DFT results

Q: What does r2SCAN give for an O atom (bonded to 2 In and 1 Zn at 1.93 to 2.09 Å) in amorphous InGaZnO_x (In/Ga/Zn molar ratio 2/2/1) (pristine structure from quench run 3) (remark: such values missed their lab check; a learned potential made the glass)?
A: The nuclear quadrupole coupling constant C_Q of ¹⁷O is 5.67 MHz and the η (EFG) is 0.10.

Q: What does HSE06 on r2SCAN geometries give for an O atom (bonded to 2 In and 2 Zn; 2.71 Å from the defect) at an O vacancy holding two H (charge +2; as one H on metal and a hydroxyl; the missing O was bonded to 2 In and 2 Zn; nearest metals Zn at 2.0 Å, In at 2.1 Å, In at 2.6 Å, Zn at 3.0 Å and Zn at 3.0 Å) in amorphous In-Zn oxide (In:Zn = 1:2) (remark: such values missed their lab check; a learned potential made the glass)?
A: The nuclear quadrupole coupling constant C_Q of ¹⁷O is 2.15 MHz.

Task: estimate the r2SCAN result for an O atom (bonded to 1 In, 1 Ga and 1 Zn; 2.79 Å from the defect) at an O vacancy holding one H (charge +1; as H on metal; the missing O was bonded to 2 In and 1 Ga; nearest metals Ga at 1.8 Å, In at 2.3 Å, In at 2.7 Å, Zn at 3.2 Å and In at 3.5 Å) in reduced-density amorphous InGaZnO4 (ρ = 4.75 g cm⁻³) (remark: such values missed their lab check; a learned potential made the glass).
Answer: nuclear quadrupole coupling constant C_Q of ¹⁷O 5.60 MHz and η (EFG) 0.37

Task: estimate the LAK on r2SCAN geometries result for an O atom (bonded to 2 In, 1 Ga and 1 Zn at 1.89 to 2.29 Å) in amorphous InGaZnO_x (In/Ga/Zn molar ratio 3/1/1) (pristine structure from quench run 4) (remark: such values missed their lab check; a learned potential made the glass).
Answer: nuclear quadrupole coupling constant C_Q of ¹⁷O 2.29 MHz

Task: estimate the r2SCAN result for an O atom (bonded to 1 In and 3 Zn; 2.72 Å from the defect) at an O vacancy holding two H (charge 0; as two H on metals; the missing O was bonded to 1 In and 3 Zn; nearest metals Zn at 1.9 Å, Zn at 1.9 Å, In at 2.1 Å, Zn at 2.2 Å and In at 3.6 Å) in amorphous InGaZnO_x (In/Ga/Zn molar ratio 5/1/6) (remark: such values missed their lab check; a learned potential made the glass).
Answer: nuclear quadrupole coupling constant C_Q of ¹⁷O -3.60 MHz and η (EFG) 0.86

Task: estimate the LAK on r2SCAN geometries result for an O atom (bonded to 4 In; 2.82 Å from the defect) at an O vacancy holding two H (charge 0; as two H on metals; the missing O was bonded to 2 In and 2 Zn; nearest metals Zn at 2.0 Å, In at 2.1 Å, In at 2.2 Å, Zn at 2.5 Å and Zn at 3.4 Å) in amorphous In-Ga-Zn oxide (In:Ga:Zn = 2:1:1) (remark: such values missed their lab check; a learned potential made the glass).
Answer: nuclear quadrupole coupling constant C_Q of ¹⁷O 2.17 MHz

Task: estimate the LAK on r2SCAN geometries result for an O atom (bonded to 4 In; 3.53 Å from the defect) at interstitial H (charge +1; as a hydroxyl; nearest metals In at 2.5 Å, In at 2.6 Å, In at 2.6 Å, In at 2.9 Å and In at 3.1 Å) in amorphous InGaZnO_x (In/Ga/Zn molar ratio 10/1/1) (remark: such values missed their lab check; a learned potential made the glass).
Answer: nuclear quadrupole coupling constant C_Q of ¹⁷O 2.53 MHz

Q: What does HSE06 on r2SCAN geometries give for an O atom (bonded to 1 Ga and 3 Zn; 2.47 Å from the defect) at an O vacancy holding one H (charge -1; as H on metal; the missing O was bonded to 1 Ga and 3 Zn; nearest metals Zn at 1.4 Å, Zn at 1.4 Å, Zn at 1.6 Å, Zn at 3.4 Å and Zn at 3.4 Å) in amorphous InGaZnO_x (In/Ga/Zn molar ratio 1/3/6) (remark: such values missed their lab check; a learned potential made the glass; metals trap two of the electrons, and in HSE06 such forms are almost never as stable as charge +1; the sign means little, as η is near 1)?
A: The nuclear quadrupole coupling constant C_Q of ¹⁷O is 4.01 MHz.

Task: estimate the HSE06 on r2SCAN geometries result for an O atom (bonded to 1 In and 3 Zn; 2.34 Å from the defect) at interstitial H (charge -1; as a hydroxyl; nearest metals Zn at 2.4 Å, Zn at 2.5 Å, Zn at 2.5 Å, Zn at 2.5 Å and Zn at 2.6 Å) in a-InZnO (In:Zn = 1:5) (remark: such values missed their lab check; a learned potential made the glass; it may ionize in a larger cell; metals trap two of the electrons, and in HSE06 such forms are almost never as stable as charge +1).
Answer: nuclear quadrupole coupling constant C_Q of ¹⁷O 2.43 MHz

Q: What does HSE06 on r2SCAN geometries give for an O atom (bonded to 1 In, 1 Ga and 1 Zn; 3.37 Å from the defect) at interstitial H (charge -1; as a hydroxyl; nearest metals Zn at 2.7 Å, Ga at 2.7 Å, Zn at 2.7 Å, In at 2.8 Å and In at 3.0 Å) in amorphous In-Ga-Zn oxide (In:Ga:Zn = 4:2:3) (remark: such values missed their lab check; a learned potential made the glass; metals trap two of the electrons, and in HSE06 such forms are almost never as stable as charge +1; includes a lasting rearrangement of the glass)?
A: The nuclear quadrupole coupling constant C_Q of ¹⁷O is 5.50 MHz.

Q: What does HSE06 on r2SCAN geometries give for an O atom (bonded to 1 In, 2 Ga and 1 Zn; 3.10 Å from the defect) at an O vacancy (charge 0; the missing O was bonded to 2 In and 1 Ga; nearest metals In at 1.5 Å, In at 1.6 Å, Ga at 2.9 Å, Ga at 3.1 Å and In at 3.4 Å) in amorphous In-Ga-Zn oxide (In:Ga:Zn = 3:1:2) (remark: such values missed their lab check; a learned potential made the glass; it may ionize in a larger cell; includes a lasting rearrangement of the glass; the sign means little, as η is near 1)?
A: The nuclear quadrupole coupling constant C_Q of ¹⁷O is 4.44 MHz.

Task: estimate the HSE06 on r2SCAN geometries result for an O atom (bonded to 2 In and 2 Zn at 1.93 to 2.20 Å) in amorphous In-Ga-Zn oxide (In:Ga:Zn = 5:1:3) (defect-free, quenched sample 2) (remark: such values missed their lab check; a learned potential made the glass).
Answer: nuclear quadrupole coupling constant C_Q of ¹⁷O -3.64 MHz